First-principles data

Formula; Symmetry; Theory; Result
Li2 Nb2 S3 Se1; P3m1; r2SCAN; "mean net atomic charge of Li from Bader analysis 0.89 e; mean net atomic charge of Nb from Bader analysis 1.47 e; mean net atomic charge of Se from Bader analysis -1.08 e; mean net atomic charge of S from Bader analysis -1.22 e"
intermetallic Ni4PdAl5; P4/mmm; r2SCAN; "mean net atomic charge of Ni from Bader analysis -1.88 e; mean net atomic charge of Pd from Bader analysis -1.70 e; mean net atomic charge of Al from Bader analysis 1.85 e"